Crystal & Symmetry & lab value & Method & Result \\
\hline
Th(CO3)(TeO3) & P21/c & - & r²SCAN & ρ 5.56 g/cm3; energy above the convex hull of competing phases 17 meV/atom; cohesive energy (E_coh) 5.89 eV/atom \\
Na3PSe4 & P-421c & - & r²SCAN & ρ 3.52 g/cm3; energy above the convex hull of competing phases -23 meV/atom; cohesive energy (E_coh) 3.00 eV/atom \\
pyrophyllite dehydroxylate (Al2Si4O11) & P-1 & - & PBE & ρ 2.32 g/cm3; energy above the convex hull of competing phases 28 meV/atom; cohesive energy (E_coh) 6.32 eV/atom \\
rhombohedral chromium sesquisulfide & - & density 3.77 g/cm³ (rhombohedral); Cr2S3 (phase not stated): cohesive energy 4.05 eV per atom (heats of formation) & r²SCAN+rVV10 & ρ 3.93 g/cm3; energy above the convex hull of competing phases -55 meV/atom; cohesive energy (E_coh) 4.40 eV/atom \\
Mn5F14 & P-1, No. 2 & - & r²SCAN+U & ρ 3.64 g/cm3; density of states at the Fermi level 0.16 per eV per atom \\
Ti3Sn & Pm-3n, No. 223 & Ti3Sn (P63/mmc): density 6 g/cm³ & PBE & ρ 6.03 g/cm3; cohesive energy (E_coh) 5.04 eV/atom; density of states at the Fermi level 1.71 per eV per atom \\
Eu2SiS4 (europium thiosilicate) & P21/m, No. 11 & density 4.561 g/cm³ (monoclinic, single crystal, calculated from X-ray cell) & r²SCAN & ρ 4.61 g/cm3; energy above the convex hull of competing phases -44 meV/atom; cohesive energy (E_coh) 4.75 eV/atom \\
BaSi (barium monosilicide) & Cmcm, No. 63 & density 4.433 g/cm³ (X-ray) & r²SCAN & ρ 4.35 g/cm3; energy above the convex hull of competing phases -30 meV/atom; density of states at the Fermi level 0.24 per eV per atom \\
FeRhSi & P-3m1, No. 164 & - & r²SCAN+rVV10 & ρ 8.45 g/cm3; energy above the convex hull of competing phases 123 meV/atom; cohesive energy (E_coh) 5.64 eV/atom; density of states at the Fermi level 0.43 per eV per atom \\
Ta2O4TeI & Pm, No. 6 & - & r²SCAN & ρ 7.11 g/cm3; energy above the convex hull of competing phases 32 meV/atom; cohesive energy (E_coh) 6.08 eV/atom \\
defect pyrochlore RbFe2F6 & - & - & r²SCAN+U & ρ 3.90 g/cm3; energy above the convex hull of competing phases -10 meV/atom \\
LiIO4 & P21/c & - & rev-vdW-DF2 & ρ 4.83 g/cm3; energy above the convex hull of competing phases 131 meV/atom \\
Ni2Ga3Bi2 & R-3m, No. 166 & - & PBE & ρ 8.29 g/cm3; energy above the convex hull of competing phases 89 meV/atom; cohesive energy (E_coh) 3.41 eV/atom; density of states at the Fermi level 0.39 per eV per atom \\
Ca2Al3As3S2 & Pmn21, No. 31 & - & r²SCAN & ρ 3.20 g/cm3; energy above the convex hull of competing phases 61 meV/atom; cohesive energy (E_coh) 4.25 eV/atom \\
AgCoCrF7 & Cc, No. 9 & - & r²SCAN+rVV10 & ρ 4.82 g/cm3; energy above the convex hull of competing phases 20 meV/atom; cohesive energy (E_coh) 4.18 eV/atom \\
Ti2Al5Si & P4/mmm, No. 123 & - & r²SCAN & ρ 3.53 g/cm3; energy above the convex hull of competing phases 12 meV/atom; cohesive energy (E_coh) 4.42 eV/atom; density of states at the Fermi level 0.28 per eV per atom \\
Mg(OH)2·H2O & P21 & - & r²SCAN+D3 & ρ 2.10 g/cm3; energy above the convex hull of competing phases 31 meV/atom \\
RhIr3S6 & Pc & - & r²SCAN & ρ 9.17 g/cm3; energy above the convex hull of competing phases -2 meV/atom; cohesive energy (E_coh) 4.99 eV/atom \\
Cs2NbClF6 & Fmm2 & - & r²SCAN+rVV10 & ρ 3.24 g/cm3; energy above the convex hull of competing phases 60 meV/atom; cohesive energy (E_coh) 4.67 eV/atom \\
(SCl2)(SF6)(Cl2)2 & P1, No. 1 & - & r²SCAN+D4 & ρ 2.17 g/cm3; energy above the convex hull of competing phases 53 meV/atom \\
NiFeO3 & R3, No. 146 & - & r²SCAN & ρ 5.75 g/cm3; energy above the convex hull of competing phases 21 meV/atom; cohesive energy (E_coh) 4.93 eV/atom \\
BaMnF6 & R-3m & density 4.58 g/cm³ (BaGeF6 type, X-ray density) & r²SCAN+U & ρ 4.61 g/cm3; energy above the convex hull of competing phases -209 meV/atom \\
Mn3Co2RuAs3 & Amm2, No. 38 & - & r²SCAN & ρ 8.19 g/cm3; energy above the convex hull of competing phases 46 meV/atom; cohesive energy (E_coh) 4.09 eV/atom; density of states at the Fermi level 0.48 per eV per atom \\
TlMnCl3 (thallium manganese chloride) & Pnma, No. 62 & TlMnCl3 (phase not stated): density 4.856 g/cm³ (298 K, from lattice constants) & r²SCAN+rVV10 & ρ 4.98 g/cm3; energy above the convex hull of competing phases -13 meV/atom; cohesive energy (E_coh) 3.47 eV/atom \\
Rb2Fe4O7 & P-31m, No. 162 & - & r²SCAN & ρ 5.10 g/cm3; cohesive energy (E_coh) 4.80 eV/atom \\
LuPdGe & Pnma & - & r²SCAN & ρ 10.59 g/cm3; energy above the convex hull of competing phases 9 meV/atom; cohesive energy (E_coh) 5.09 eV/atom; density of states at the Fermi level 0.40 per eV per atom \\
NaBeH3 & Pnma, No. 62 & - & r²SCAN & ρ 1.14 g/cm3; energy above the convex hull of competing phases -12 meV/atom; cohesive energy (E_coh) 2.63 eV/atom \\
LiCrVF6 & P42nm & - & r²SCAN & ρ 3.73 g/cm3; energy above the convex hull of competing phases -8 meV/atom; cohesive energy (E_coh) 4.80 eV/atom \\
La2SnCl2 & P-3m1 & - & PBE & ρ 4.96 g/cm3; energy above the convex hull of competing phases 33 meV/atom; cohesive energy (E_coh) 4.55 eV/atom \\
RbFePdF6 & P42/mmc & - & r²SCAN+U & ρ 4.30 g/cm3; energy above the convex hull of competing phases 34 meV/atom \\
K3FeO3 & C2/m, No. 12 & - & r²SCAN & ρ 2.96 g/cm3; energy above the convex hull of competing phases 11 meV/atom; cohesive energy (E_coh) 3.87 eV/atom \\
Ag2HgO2 & P41212 & - & r²SCAN+rVV10 & ρ 9.51 g/cm3; energy above the convex hull of competing phases -16 meV/atom; cohesive energy (E_coh) 2.85 eV/atom \\